Calculated properties

TiV₂S₄Se₂ (P3̄m1) by DFT (LDA) => net moment 0.1 μB/atom
Ba2ScRuO6 (Fm-3m) by HSEsol (remark: not the ground state) => net moment 0.3 μB/atom
Fe₂As₂O₇ (C2/m) by WC => net moment 0.7 μB/atom
Nd₂BiO₂ (I4/mmm) by hybrid DFT (HSE06) => net moment 1.3 μB/atom